DFT results

According to r2SCAN, an O atom (bonded to 1 In and 2 Zn at 1.84 to 2.11 Å) in low-density amorphous structure of InGaZnO₄ at 5.53 grams per cubic centimetre (defect-free, melt-quenched sample 3) (remark: such values missed their lab check; a learned potential made the glass) has a ¹⁷O NMR quadrupolar coupling parameter C_Q of 4.27 MHz and a quadrupolar asymmetry of 0.48.